Relaxed structures from a DFT study of interstitial Na at the inversion domain boundary of the type IDB* on (10-10) in InN (P63mc)

They can include metastable forms and reference structures, such as a clean host or a free molecule. Learned potentials proposed many of the starting structures, and made any amorphous part.

A guest at one site (In144N144Na, charge +1), relaxed in r2SCAN:
289
Lattice="10.6427 0 0 0 11.4441 0 0 0 36.9844" pbc="T T T"
In 0.006 0.016 0.95
In 3.547 0.016 0.95
In 0.015 5.737 0.939
In 3.538 5.737 0.939
In 7.098 5.74 0.94
In 7.098 0.016 0.95
N 0.004 3.567 0.953
N 3.549 3.567 0.954
N 7.098 3.571 0.955
N 0.009 9.291 0.953
N 3.544 9.291 0.953
N 7.098 9.29 0.956
N 1.776 0.704 1.988
N 5.323 0.706 1.979
N 8.873 0.706 1.979
In 1.776 2.874 1.965
In 5.324 2.874 1.962
In 8.872 2.874 1.962
N 1.776 6.425 1.996
N 5.314 6.432 1.954
N 8.881 6.432 1.954
In 1.776 8.595 1.974
In 5.318 8.601 1.959
In 8.877 8.601 1.959
In 1.776 0.005 4.027
In 5.316 0.024 4.021
In 8.88 0.024 4.021
N 1.776 3.568 4.018
N 5.322 3.559 4.025
N 8.873 3.559 4.025
In 1.776 5.738 4.044
In 5.291 5.727 3.978
In 8.904 5.727 3.978
N 1.776 9.277 4.036
N 5.307 9.299 4.014
N 8.889 9.299 4.014
N 7.098 6.47 4.911
In 0.012 2.863 5.023
In 3.54 2.863 5.023
In 7.098 2.866 5.032
In 0.001 8.581 5.04
In 3.552 8.581 5.04
In 7.098 8.638 4.987
N 0.006 0.695 5.066
N 3.547 0.695 5.066
N 7.098 0.695 5.062
N 3.561 6.412 5.079
N 10.635 6.412 5.079
In 7.098 5.841 6.9
N 0.015 3.564 7.08
N 3.538 3.564 7.08
N 7.098 3.609 7.093
In 3.573 5.731 7.141
In 10.622 5.731 7.141
N 3.555 9.262 7.103
N 7.098 9.251 7.077
N 10.64 9.262 7.103
In 0.016 11.425 7.109
In 3.537 11.425 7.109
In 7.098 11.416 7.101
In 5.285 2.803 8.012
In 8.911 2.803 8.012
N 5.323 0.637 8.112
N 8.872 0.637 8.112
N 1.776 0.679 8.113
In 1.776 2.888 8.092
N 1.776 6.39 8.121
In 1.776 8.599 8.101
In 5.33 8.591 8.098
In 8.865 8.591 8.098
N 5.387 6.36 8.152
N 8.808 6.36 8.152
Na 7.098 4.645 9.188
N 5.387 2.929 10.225
N 8.808 2.929 10.225
In 1.776 0.69 10.275
In 5.33 0.699 10.279
In 8.865 0.699 10.279
N 1.776 2.899 10.255
In 1.776 6.401 10.284
N 1.776 8.61 10.264
N 5.323 8.652 10.264
N 8.872 8.653 10.264
In 5.285 6.487 10.364
In 8.911 6.487 10.364
In 3.573 3.559 11.236
In 10.622 3.559 11.236
N 3.555 0.028 11.274
N 7.098 0.038 11.3
N 10.64 0.028 11.274
N 0.015 5.725 11.297
N 3.538 5.725 11.297
N 7.098 5.681 11.283
In 0.016 9.309 11.268
In 3.537 9.309 11.267
In 7.098 9.317 11.276
In 7.098 3.448 11.477
In 0.001 0.709 13.337
In 3.551 0.709 13.337
N 3.561 2.878 13.298
N 10.635 2.878 13.298
In 7.098 6.423 13.345
N 0.006 8.594 13.31
N 3.547 8.594 13.31
N 7.098 8.594 13.314
In 7.098 0.652 13.389
In 0.012 6.426 13.353
In 3.54 6.426 13.353
N 7.098 2.819 13.466
N 1.776 0.012 14.341
In 1.776 3.552 14.332
In 1.776 9.284 14.35
In 5.291 3.562 14.399
In 8.904 3.562 14.399
N 1.776 5.721 14.358
N 5.322 5.73 14.352
N 8.873 5.73 14.352
In 5.316 9.265 14.356
In 8.879 9.265 14.356
N 5.306 11.434 14.363
N 8.889 11.435 14.363
In 1.776 0.694 16.403
In 5.318 0.688 16.418
In 8.877 0.688 16.418
N 1.776 2.865 16.38
N 5.314 2.858 16.423
N 8.881 2.858 16.423
In 1.776 6.416 16.412
In 5.324 6.416 16.415
In 8.871 6.416 16.415
N 1.776 8.586 16.389
N 5.323 8.583 16.397
N 8.872 8.583 16.397
N 7.098 0 17.421
In 7.098 3.549 17.436
In 0.015 3.553 17.438
In 3.538 3.553 17.438
N 0.004 5.722 17.423
N 3.549 5.722 17.423
N 7.098 5.719 17.422
In 0.005 9.274 17.427
In 3.547 9.274 17.427
In 7.098 9.274 17.426
N 0.009 11.443 17.424
N 3.544 11.443 17.424
In 0.005 0.689 19.478
In 3.547 0.689 19.478
In 7.098 0.689 19.478
N 0.007 2.858 19.475
N 3.546 2.858 19.475
N 7.098 2.858 19.474
In 0.003 6.413 19.478
In 3.55 6.413 19.478
In 7.098 6.411 19.477
N 0.003 8.582 19.467
N 3.549 8.582 19.467
N 7.098 8.581 19.466
In 1.776 3.552 20.505
In 5.322 3.551 20.497
In 8.873 3.551 20.497
N 1.776 5.721 20.492
N 5.324 5.72 20.49
N 8.872 5.72 20.49
In 1.776 9.273 20.496
In 5.324 9.273 20.493
In 8.872 9.273 20.493
N 1.776 11.441 20.494
N 5.323 11.442 20.489
N 8.872 11.442 20.489
In 1.776 0.688 22.547
In 5.324 0.688 22.544
In 8.872 0.688 22.544
N 1.776 2.858 22.544
N 5.323 2.859 22.539
N 8.872 2.859 22.539
In 1.776 6.411 22.546
In 5.324 6.411 22.544
In 8.871 6.411 22.544
N 1.776 8.581 22.538
N 5.324 8.581 22.536
N 8.872 8.581 22.536
N 0.002 0 23.559
N 3.551 0 23.559
N 7.098 0 23.558
In 0.002 3.556 23.558
In 3.551 3.556 23.558
In 7.098 3.555 23.555
N 0.002 5.722 23.559
N 3.551 5.722 23.559
N 7.098 5.722 23.558
In 0.002 9.278 23.555
In 3.551 9.278 23.555
In 7.098 9.278 23.554
In 0.002 0.689 25.616
In 3.551 0.689 25.617
In 7.098 0.689 25.615
N 0.002 2.853 25.603
N 3.551 2.853 25.603
N 7.098 2.853 25.601
In 0.002 6.411 25.616
In 3.55 6.411 25.616
In 7.098 6.411 25.615
N 0.002 8.575 25.601
N 3.55 8.575 25.601
N 7.098 8.575 25.6
N 1.776 0.014 26.602
N 5.325 0.014 26.602
N 8.871 0.014 26.602
In 1.776 3.53 26.6
In 5.325 3.53 26.6
In 8.871 3.53 26.6
N 1.776 5.736 26.601
N 5.324 5.736 26.601
N 8.871 5.736 26.601
In 1.776 9.252 26.599
In 5.324 9.252 26.599
In 8.871 9.252 26.599
In 1.776 0.038 28.762
In 5.325 0.038 28.762
In 8.871 0.038 28.762
N 1.777 3.554 28.76
N 5.325 3.554 28.76
N 8.871 3.554 28.76
In 1.776 5.76 28.761
In 5.325 5.76 28.761
In 8.871 5.76 28.761
N 1.777 9.276 28.759
N 5.325 9.276 28.759
N 8.871 9.276 28.759
In 0.002 2.878 29.745
In 3.551 2.878 29.745
In 7.098 2.878 29.746
In 0.002 8.601 29.744
In 3.551 8.601 29.745
In 7.098 8.601 29.746
N 0.002 0.715 29.76
N 3.551 0.715 29.76
N 7.098 0.715 29.761
N 0.002 6.437 29.758
N 3.551 6.437 29.758
N 7.098 6.437 29.76
In 0.002 0.012 31.806
In 3.551 0.012 31.806
In 7.098 0.012 31.807
N 0.002 3.568 31.802
N 3.551 3.568 31.802
N 7.098 3.568 31.803
In 0.002 5.734 31.803
In 3.551 5.734 31.803
In 7.098 5.734 31.806
N 0.002 9.29 31.802
N 3.551 9.29 31.802
N 7.098 9.29 31.803
N 1.777 0.709 32.823
N 5.324 0.709 32.825
N 8.872 0.709 32.825
In 1.777 2.878 32.815
In 5.324 2.879 32.817
In 8.872 2.879 32.817
N 1.777 6.431 32.817
N 5.323 6.431 32.822
N 8.872 6.431 32.822
In 1.777 8.602 32.814
In 5.324 8.601 32.817
In 8.872 8.601 32.817
In 1.776 0.017 34.865
In 5.324 0.017 34.868
In 8.872 0.017 34.868
N 1.776 3.568 34.869
N 5.324 3.57 34.871
N 8.872 3.57 34.871
In 1.776 5.737 34.856
In 5.323 5.739 34.864
In 8.873 5.739 34.864
N 1.776 9.293 34.867
N 5.323 9.292 34.872
N 8.872 9.291 34.872
N 0.004 0.708 35.895
N 3.549 0.708 35.894
N 7.098 0.708 35.895
In 0.003 2.877 35.883
In 3.55 2.877 35.883
In 7.098 2.878 35.884
N 0.007 6.431 35.886
N 3.546 6.431 35.886
N 7.098 6.432 35.887
In 0.005 8.601 35.883
In 3.548 8.601 35.883
In 7.098 8.601 35.883

A guest at one site (In144N144Na, charge +1), relaxed in r2SCAN:
289
Lattice="10.6427 0 0 0 11.4441 0 0 0 36.9844" pbc="T T T"
In 0.001 0.01 0.943
In 3.55 0.01 0.943
N 7.097 3.57 0.927
In 0 5.735 0.938
In 3.55 5.735 0.938
In 7.097 5.741 0.924
N 7.097 9.292 0.947
In 7.097 0.015 0.953
N 0.004 3.564 0.954
N 3.546 3.564 0.954
N 0.002 9.286 0.951
N 3.548 9.286 0.951
In 5.333 2.869 1.936
In 8.86 2.869 1.936
N 1.775 0.694 1.982
N 5.318 0.702 1.989
N 8.875 0.702 1.989
In 1.775 2.863 1.964
N 1.775 6.418 1.972
N 5.327 6.434 1.959
N 8.866 6.434 1.959
In 1.775 8.589 1.958
In 5.326 8.604 1.962
In 8.868 8.604 1.962
In 5.308 0.014 4.031
In 8.885 0.014 4.031
N 1.775 3.526 4.038
N 5.377 3.582 3.984
N 8.816 3.582 3.984
In 1.775 5.703 4
In 5.354 5.753 3.994
In 8.839 5.753 3.994
N 1.775 9.274 4.022
N 5.319 9.287 4.024
N 8.874 9.287 4.024
In 1.775 11.437 4.01
In 3.636 2.937 4.982
In 10.557 2.937 4.982
N 3.553 6.389 5.013
N 10.64 6.389 5.013
In 0.002 8.552 5.011
In 3.548 8.552 5.011
In 7.096 8.602 5.047
N 0.025 0.728 5.107
N 3.525 0.728 5.107
N 7.096 0.679 5.061
In 7.096 2.844 5.051
N 7.096 6.431 5.068
Na 1.775 1.756 6.587
In 7.096 0.003 7.125
N 0.031 3.543 7.082
N 3.519 3.543 7.082
N 7.096 3.525 7.101
In 7.096 5.686 7.109
In 3.609 5.785 7.067
In 10.584 5.785 7.067
N 3.602 9.142 7.077
N 10.591 9.142 7.077
N 7.096 9.283 7.102
In 3.707 11.301 7.112
In 10.486 11.301 7.113
N 5.348 0.68 8.138
N 8.845 0.68 8.138
In 5.295 2.887 8.104
In 8.898 2.887 8.104
N 5.349 6.359 8.135
N 8.844 6.359 8.135
In 5.363 8.551 8.126
In 8.83 8.551 8.126
N 1.775 11.434 8.143
N 1.775 5.943 8.209
In 1.775 9.132 8.215
In 1.775 3.76 8.403
In 1.775 0.673 10.178
In 5.324 0.673 10.304
In 8.868 0.673 10.304
N 1.775 2.85 10.293
N 5.314 2.879 10.265
N 8.879 2.879 10.265
In 5.317 6.365 10.304
In 8.876 6.365 10.304
In 1.775 6.465 10.298
N 1.775 8.611 10.272
N 5.321 8.576 10.278
N 8.872 8.576 10.278
N 0.021 0.009 11.26
N 3.529 0.009 11.26
In 3.564 3.542 11.313
In 7.097 3.541 11.265
In 10.629 3.542 11.313
N 0.018 5.708 11.285
N 3.533 5.708 11.285
N 7.097 5.703 11.29
In 3.563 9.29 11.282
In 7.096 9.26 11.273
In 10.63 9.29 11.282
N 7.096 11.427 11.285
In 0.01 0.685 13.328
In 3.54 0.685 13.328
In 7.097 0.687 13.343
N 0.002 2.852 13.341
N 3.548 2.852 13.341
N 7.097 2.854 13.316
In 0.002 6.414 13.343
In 3.549 6.414 13.343
In 7.097 6.411 13.344
N 0.003 8.582 13.318
N 3.548 8.582 13.318
N 7.097 8.578 13.322
N 1.775 5.719 14.35
N 5.322 5.714 14.347
N 8.871 5.714 14.347
N 1.775 11.436 14.346
N 5.317 11.438 14.34
N 8.876 11.438 14.34
In 1.775 3.549 14.365
In 5.329 3.544 14.357
In 8.864 3.544 14.357
In 1.775 9.268 14.353
In 5.324 9.267 14.351
In 8.87 9.267 14.351
In 1.775 0.684 16.401
In 5.321 0.683 16.397
In 8.872 0.683 16.397
N 1.775 2.854 16.4
N 5.324 2.853 16.396
N 8.869 2.853 16.396
In 1.775 6.408 16.406
In 5.323 6.407 16.403
In 8.871 6.407 16.403
N 1.775 8.577 16.393
N 5.322 8.576 16.391
N 8.871 8.576 16.391
In 0 3.545 17.424
In 3.551 3.545 17.424
In 7.097 3.544 17.424
N 0.001 5.715 17.416
N 3.55 5.715 17.416
N 7.097 5.714 17.415
In 0.001 9.268 17.421
In 3.549 9.268 17.421
In 7.097 9.267 17.419
N 0.002 11.437 17.414
N 3.549 11.437 17.414
N 7.097 11.437 17.41
In 0.002 0.684 19.467
In 3.55 0.684 19.467
In 7.097 0.684 19.464
N 0.001 2.854 19.465
N 3.55 2.854 19.465
N 7.097 2.853 19.464
In 0.001 6.407 19.469
In 3.55 6.407 19.469
In 7.097 6.407 19.467
N 0.002 8.576 19.462
N 3.549 8.576 19.462
N 7.097 8.577 19.461
In 1.776 3.547 20.487
In 5.323 3.547 20.488
In 8.87 3.547 20.488
N 1.776 5.716 20.484
N 5.324 5.716 20.484
N 8.87 5.716 20.484
In 1.776 9.269 20.486
In 5.323 9.269 20.486
In 8.87 9.269 20.486
N 1.776 11.438 20.483
N 5.324 11.438 20.483
N 8.87 11.438 20.483
In 1.776 0.686 22.534
In 5.324 0.686 22.534
In 8.87 0.686 22.534
N 1.776 2.857 22.532
N 5.323 2.856 22.533
N 8.871 2.856 22.533
In 1.776 6.409 22.535
In 5.323 6.409 22.535
In 8.871 6.409 22.535
N 1.776 8.579 22.531
N 5.323 8.579 22.531
N 8.871 8.579 22.531
In 0.002 3.554 23.546
In 3.55 3.554 23.546
In 7.097 3.554 23.547
In 0.002 9.277 23.546
In 3.55 9.277 23.546
In 7.097 9.276 23.546
N 0.002 5.721 23.552
N 3.55 5.721 23.552
N 7.097 5.721 23.552
N 0.002 11.443 23.552
N 3.55 11.443 23.552
N 7.097 11.443 23.552
In 0.002 0.69 25.606
In 3.55 0.69 25.606
In 7.097 0.69 25.606
N 0.002 2.853 25.595
N 3.55 2.853 25.595
N 7.097 2.853 25.595
In 0.002 6.412 25.606
In 3.55 6.412 25.606
In 7.097 6.412 25.606
N 0.002 8.576 25.595
N 3.55 8.576 25.595
N 7.097 8.576 25.595
N 1.776 0.016 26.596
N 5.323 0.016 26.596
N 8.871 0.016 26.596
In 1.776 3.531 26.59
In 5.323 3.531 26.59
In 8.871 3.531 26.59
N 1.776 5.737 26.594
N 5.323 5.737 26.595
N 8.871 5.737 26.595
In 1.776 9.254 26.59
In 5.323 9.254 26.591
In 8.871 9.254 26.591
In 1.776 0.039 28.753
In 5.323 0.04 28.753
In 8.871 0.04 28.753
N 1.776 3.556 28.751
N 5.323 3.556 28.753
N 8.871 3.556 28.753
In 1.776 5.762 28.751
In 5.323 5.762 28.752
In 8.871 5.762 28.752
N 1.776 9.278 28.752
N 5.323 9.278 28.753
N 8.871 9.278 28.753
In 0.002 2.88 29.735
In 3.549 2.88 29.735
In 7.097 2.88 29.736
In 0.002 8.602 29.737
In 3.549 8.602 29.737
In 7.097 8.602 29.737
N 0.002 0.716 29.755
N 3.549 0.716 29.755
N 7.097 0.716 29.755
N 0.002 6.438 29.752
N 3.549 6.438 29.752
N 7.097 6.438 29.753
In 0.002 0.013 31.799
In 3.549 0.013 31.799
In 7.097 0.013 31.799
N 0.003 3.568 31.795
N 3.548 3.568 31.795
N 7.097 3.568 31.797
In 0.003 5.735 31.795
In 3.548 5.735 31.795
In 7.097 5.735 31.795
N 0.002 9.291 31.797
N 3.549 9.291 31.797
N 7.097 9.291 31.797
N 1.776 0.708 32.821
N 5.323 0.708 32.821
N 8.871 0.708 32.821
In 1.776 2.879 32.808
In 5.321 2.879 32.805
In 8.872 2.879 32.805
N 1.776 6.431 32.816
N 5.322 6.432 32.814
N 8.872 6.432 32.814
In 1.776 8.601 32.809
In 5.323 8.602 32.808
In 8.871 8.602 32.808
In 1.775 0.015 34.86
In 5.323 0.016 34.861
In 8.87 0.016 34.861
N 1.775 3.568 34.865
N 5.319 3.569 34.861
N 8.875 3.569 34.861
In 1.775 5.738 34.856
In 5.321 5.738 34.852
In 8.872 5.738 34.852
N 1.775 9.29 34.867
N 5.322 9.291 34.865
N 8.872 9.291 34.865
N 0.002 0.707 35.892
N 3.549 0.707 35.892
N 7.097 0.705 35.896
In 0.003 2.877 35.877
In 3.548 2.877 35.877
In 7.097 2.875 35.861
N 0.002 6.428 35.886
N 3.549 6.428 35.886
N 7.097 6.433 35.875
In 0.001 8.598 35.877
In 3.55 8.598 35.877
In 7.097 8.602 35.875

A guest at one site (In144N144Na, charge +1), relaxed in r2SCAN:
289
Lattice="10.6427 0 0 0 11.4441 0 0 0 36.9844" pbc="T T T"
In 0.001 0.017 0.963
In 3.548 0.017 0.963
In 7.096 0.017 0.963
N 0.001 3.57 0.964
N 3.548 3.57 0.964
N 7.096 3.57 0.964
In 0.001 5.74 0.964
In 3.548 5.74 0.964
In 7.096 5.74 0.964
N 0.001 9.292 0.965
N 3.548 9.292 0.965
N 7.096 9.292 0.965
N 1.774 0.708 1.985
N 5.322 0.708 1.984
N 8.87 0.708 1.984
In 1.774 2.878 1.983
In 5.322 2.878 1.982
In 8.869 2.878 1.982
N 1.774 6.43 1.986
N 5.322 6.43 1.986
N 8.87 6.43 1.986
In 1.774 8.6 1.983
In 5.322 8.599 1.983
In 8.87 8.599 1.983
In 1.774 0.017 4.031
In 5.321 0.017 4.029
In 8.87 0.017 4.029
N 1.774 3.569 4.033
N 5.321 3.569 4.033
N 8.87 3.569 4.033
In 1.774 5.739 4.032
In 5.321 5.739 4.032
In 8.87 5.739 4.032
N 1.774 9.291 4.034
N 5.321 9.291 4.033
N 8.87 9.291 4.033
N 7.095 0.706 5.049
In 0 2.871 5.042
In 3.548 2.871 5.042
In 7.095 2.872 5.042
In 0 8.594 5.043
In 3.548 8.594 5.043
In 7.095 8.593 5.041
N 0 0.705 5.053
N 3.548 0.705 5.053
N 0 6.427 5.056
N 3.548 6.427 5.056
N 7.095 6.427 5.054
In -0.001 0.014 7.102
In 3.549 0.014 7.102
In 7.095 0.014 7.096
N 0.001 3.574 7.097
N 3.547 3.574 7.097
N 7.095 3.574 7.096
In 0 5.737 7.105
In 3.547 5.737 7.105
In 7.095 5.738 7.104
N -0.001 9.295 7.098
N 3.548 9.295 7.098
N 7.095 9.295 7.095
N 1.774 0.69 8.093
N 5.324 0.692 8.092
N 8.866 0.692 8.092
In 1.774 2.896 8.087
In 5.321 2.898 8.086
In 8.869 2.898 8.086
N 1.774 6.411 8.101
N 5.322 6.41 8.101
N 8.869 6.41 8.101
In 1.774 8.617 8.088
In 5.323 8.616 8.087
In 8.867 8.616 8.087
In 1.774 0.665 10.244
In 5.331 0.669 10.241
In 8.859 0.669 10.241
N 1.774 2.871 10.257
N 5.32 2.876 10.255
N 8.869 2.876 10.255
In 1.774 6.392 10.254
In 5.323 6.391 10.253
In 8.867 6.391 10.253
N 1.774 8.598 10.257
N 5.326 8.596 10.254
N 8.864 8.596 10.254
In 0.001 3.554 11.234
In 3.546 3.554 11.234
In 7.095 3.555 11.232
In 3.552 9.271 11.23
In 7.095 9.276 11.241
In 10.638 9.271 11.23
N 3.556 11.436 11.237
N 10.634 11.436 11.237
N -0.001 5.717 11.261
N 3.548 5.717 11.261
N 7.095 5.719 11.266
N 7.095 11.442 11.27
In 3.576 0.715 13.259
In 7.095 0.706 13.311
In 10.614 0.715 13.259
N 0.002 2.879 13.309
N 3.545 2.879 13.309
N 7.095 2.872 13.297
In 3.553 6.418 13.301
In 7.095 6.435 13.303
In 10.636 6.418 13.301
N 3.562 8.583 13.294
N 7.095 8.603 13.311
N 10.628 8.583 13.294
N 1.774 11.411 14.197
N 5.314 0.022 14.34
N 8.875 0.022 14.34
In 1.774 3.57 14.331
In 5.329 3.571 14.307
In 8.861 3.571 14.307
N 1.774 5.743 14.339
N 5.325 5.741 14.337
N 8.865 5.741 14.337
In 1.774 9.238 14.279
In 5.321 9.293 14.32
In 8.869 9.293 14.32
In 1.774 0.609 16.18
In 5.31 0.716 16.385
In 8.88 0.716 16.385
N 1.774 2.853 16.395
N 5.339 2.886 16.365
N 8.852 2.886 16.365
In 1.774 6.465 16.372
In 5.332 6.461 16.37
In 8.859 6.461 16.37
N 1.774 8.641 16.37
N 5.319 8.629 16.384
N 8.871 8.629 16.384
N 7.095 0.033 17.417
N 0.04 0.07 17.433
N 3.507 0.07 17.433
In 3.609 3.639 17.366
In 7.095 3.579 17.402
In 10.581 3.639 17.366
N 7.095 5.748 17.401
N 3.55 5.785 17.407
N 10.64 5.785 17.406
In 0.001 9.32 17.406
In 3.547 9.32 17.406
In 7.095 9.303 17.411
Na 1.774 1.82 18.424
N 0.014 2.852 19.447
N 3.534 2.852 19.447
N 7.095 8.575 19.447
In 7.095 0.723 19.461
N 7.095 2.89 19.458
In 7.095 6.407 19.456
In 3.551 6.46 19.463
In 10.64 6.46 19.463
N 3.552 8.636 19.461
N 10.638 8.636 19.461
In 3.704 0.608 19.562
In 10.487 0.608 19.561
N 1.774 0.063 20.445
In 5.309 3.573 20.486
In 8.882 3.573 20.486
N 5.313 5.743 20.485
N 8.877 5.743 20.484
N 1.774 5.78 20.489
In 5.348 9.235 20.513
In 8.843 9.235 20.513
In 1.774 9.314 20.491
In 1.774 3.634 20.562
N 5.412 11.407 20.562
N 8.779 11.407 20.562
In 1.774 0.709 22.535
N 5.319 2.873 22.53
N 8.872 2.873 22.53
N 1.774 8.616 22.531
In 5.339 0.706 22.6
In 8.852 0.706 22.6
N 1.774 2.879 22.559
In 1.774 6.447 22.559
In 5.322 6.411 22.553
In 8.869 6.411 22.553
N 5.325 8.58 22.555
N 8.867 8.58 22.555
N 0.007 0.015 23.558
N 3.542 0.015 23.558
N 7.096 0 23.605
In 3.554 3.569 23.576
In 7.096 3.564 23.561
In 10.637 3.569 23.576
N 0.005 5.734 23.562
N 3.544 5.734 23.562
N 7.096 5.726 23.564
In -0.001 9.291 23.566
In 3.549 9.291 23.566
In 7.096 9.277 23.582
In 0.004 0.691 25.632
In 3.544 0.691 25.632
N -0.001 2.855 25.608
N 3.55 2.855 25.608
N 7.096 2.857 25.603
In 0 6.416 25.63
In 3.548 6.416 25.63
In 7.096 6.41 25.632
N 0.001 8.581 25.603
N 3.548 8.581 25.603
N 7.096 8.573 25.617
In 7.096 0.693 25.661
N 1.774 0.013 26.612
N 5.314 0.013 26.617
N 8.877 0.013 26.617
In 1.774 3.531 26.614
In 5.323 3.53 26.615
In 8.869 3.53 26.615
N 1.774 5.738 26.609
N 5.32 5.736 26.61
N 8.871 5.736 26.61
In 5.32 9.25 26.618
In 8.872 9.25 26.618
In 1.774 9.251 26.614
In 1.775 0.032 28.78
In 5.319 0.031 28.784
In 8.873 0.031 28.784
N 1.775 3.55 28.766
N 5.323 3.549 28.767
N 8.869 3.549 28.767
In 1.775 5.756 28.777
In 5.322 5.755 28.778
In 8.87 5.755 28.778
N 1.775 9.271 28.767
N 5.321 9.27 28.77
N 8.871 9.27 28.77
N 0.003 0.712 29.772
N 3.546 0.712 29.772
N 7.096 0.71 29.769
In 0.001 2.875 29.762
In 3.548 2.875 29.762
In 7.096 2.874 29.762
N 0.001 6.432 29.769
N 3.548 6.432 29.769
N 7.096 6.432 29.769
In 0.002 8.596 29.764
In 3.547 8.596 29.764
In 7.096 8.595 29.763
In 0.002 0.009 31.825
In 3.548 0.009 31.825
In 7.096 0.009 31.824
N 0.001 3.565 31.811
N 3.548 3.565 31.811
N 7.096 3.565 31.811
In 0.001 5.731 31.823
In 3.548 5.731 31.823
In 7.096 5.731 31.823
N 0.001 9.287 31.812
N 3.548 9.287 31.812
N 7.096 9.287 31.812
N 1.775 0.707 32.834
N 5.322 0.707 32.833
N 8.87 0.707 32.833
In 1.775 2.877 32.835
In 5.322 2.877 32.834
In 8.87 2.877 32.834
N 1.775 6.429 32.832
N 5.322 6.429 32.832
N 8.87 6.429 32.832
In 1.775 8.599 32.836
In 5.322 8.599 32.835
In 8.87 8.599 32.835
In 1.775 0.016 34.884
In 5.322 0.016 34.883
In 8.87 0.016 34.883
N 1.775 3.569 34.88
N 5.322 3.569 34.88
N 8.87 3.569 34.88
In 1.775 5.738 34.883
In 5.322 5.738 34.883
In 8.87 5.738 34.883
N 1.775 9.291 34.881
N 5.322 9.291 34.88
N 8.87 9.291 34.88
N 0.001 0.709 35.901
N 3.548 0.709 35.901
N 7.096 0.709 35.901
In 0.001 2.878 35.902
In 3.548 2.878 35.902
In 7.096 2.878 35.902
N 0.001 6.43 35.901
N 3.548 6.43 35.901
N 7.096 6.43 35.901
In 0.001 8.6 35.902
In 3.548 8.6 35.902
In 7.096 8.6 35.902
